## In2SbPS6 (space group Pmn21)
PET-OMAD-S (machine-learned potential) results
softest optical mode frequency at q = 0 (negative if unstable): -145.8 cm^-1

## Pb₂CdI₆ (space group P3̄1m), ε_biax = -1.5% in the (0001) plane
PET-OMAD-S+D3(BJ) (machine-learned potential) results
softest optical mode frequency at q = 0 (negative if unstable): 13.57 cm^-1

## Ta₅Al (space group Cmmm)
r2SCAN results
softest optical mode frequency at q = 0 (negative if unstable): 70.39 cm^-1

## ordered LaYP₀.₅Sb₀.₅Bi (space group P2/m), (100) plane strained biaxially by +2.4%, remaining dimensions unchanged
r2SCAN results
softest optical mode frequency at q = 0 (negative if unstable): 52.90 cm^-1

## Rh₂Ga₂Ge (space group P3̄m1), in the Co₂Ga₂Ge lattice
PBEsol results
softest optical mode frequency at q = 0 (negative if unstable): 152.5 cm^-1

## CaReF6 (space group R-3m), on the lattice of SrReF6
HSE06 results
softest optical mode frequency at q = 0 (negative if unstable): 84.92 cm^-1

## ordered Ba₀.₅Sr₀.₅PdGaSn₂ (space group Amm2)
r2SCAN results
softest optical mode frequency at q = 0 (negative if unstable): 62.91 cm^-1

## GeSbSe₃ (space group R3̄)
rVV10 results
softest optical mode frequency at q = 0 (negative if unstable): 34.53 cm^-1

## MoSi2-type Zr2Pd (space group I4/mmm)
optB86b-vdW results
softest optical mode frequency at q = 0 (negative if unstable): 121.2 cm^-1

## CsMgTlF4 (space group I4mm)
HSE06 results
softest optical mode frequency at q = 0 (negative if unstable): 35.97 cm^-1

## dhcp Pd (space group P6₃/mmc), under uniaxial strain of +0.8% in the [112̄0] direction
MACE-MPA-0 (machine-learned potential) results
softest optical mode frequency at q = 0 (negative if unstable): 54.84 cm^-1

## Nb₅Hf (space group C2/m)
PBEsol results
softest optical mode frequency at q = 0 (negative if unstable): 93.36 cm^-1

## TeO₂ (space group P4₂/mbc)
CHGNet 0.3.0+D3(BJ) (machine-learned potential) results
remark: doubtful: it relaxed to a cell whose proportions differ from the given one's by over 8%
softest optical mode frequency at q = 0 (negative if unstable): -113.2 cm^-1

## Ta₄NiIr₇ (space group C2/m)
HSE06 results
softest optical mode frequency at q = 0 (negative if unstable): 59.18 cm^-1

## TiRu₂IrAl₂ (space group Cmmm)
PBEsol results
softest optical mode frequency at q = 0 (negative if unstable): 121.5 cm^-1

## MnCo2Ge (space group Fm-3m), +1.6% uniaxial strain along [111], other dimensions held
HSE06 results
softest optical mode frequency at q = 0 (negative if unstable): 194.7 cm^-1

## TiPtS₂Se₂ (space group P3̄m1), pressurized to 3 GPa
r2SCAN+D3(BJ) results
softest optical mode frequency at q = 0 (negative if unstable): 45.68 cm^-1

## Ag2ZnGeS2Se2 (space group Fmm2)
PET-OMat-S (machine-learned potential) results
softest optical mode frequency at q = 0 (negative if unstable): 42.53 cm^-1

## BAlAs₂ (space group Pmm2), ε_biax = +3% in the (001) plane
HSE06 results
softest optical mode frequency at q = 0 (negative if unstable): 82.40 cm^-1

## anti-B-sesquioxide-type Mg3N2 (space group C2/m)
PET-MAD-S 1.6 (machine-learned potential) results
softest optical mode frequency at q = 0 (negative if unstable): 123.4 cm^-1

## ordered CsBr₀.₇₅I₀.₂₅ (space group Cmmm)
r2SCAN results
softest optical mode frequency at q = 0 (negative if unstable): 22.05 cm^-1
average electronic part of the relative permittivity: 2.495
zero-frequency electronic refractive index (directional average): 1.580

## monoclinic LiMnO₂
r2SCAN results
remark: not the ground state
softest optical mode frequency at q = 0 (negative if unstable): 124.8 cm^-1

## InGaSTe (space group Pm), +1% biaxial strain in the (001) plane
PBEsol results
softest optical mode frequency at q = 0 (negative if unstable): 39.14 cm^-1

## PdAuNiSn2 (space group P3m1), +1% biaxial strain in the (10-10) plane
PBEsol results
softest optical mode frequency at q = 0 (negative if unstable): 58.49 cm^-1